DFT results

crystal & space group & functional & energy relative to the composition-weighted average of In5P3Sb2 and Al5P3Sb2 in their Cm forms [meV/atom] \\
\hline
Al2In3P3Sb2 & Cm & DFT-PBEsol & 9.743 \\